Compound, System, Method, Remark, Adsorption energy (negative if bound) [eV]
"Mo(NtBu)2(NMe2)2 adsorbed on Si(100)-(2×1), with one Cl on each dimer atom", "molecular adsorption, coverage 0.42 nm⁻²", HSE06-D3//r2SCAN+rVV10, "not checked against measurements; the gap nearly closes, so it's sensitive to the cell and method", -0.66